Simulation summary

| Crystal | System | Functional | Shortest nonbonded distance from adsorbate S to surface O [Å] |
|---|---|---|---|
| thiophene adsorbed on α-quartz SiO2(0001) with 9.7 geminal silanols per nm² | coverage 0.70 per nm², intact | r2SCAN+rVV10 | 3.39 |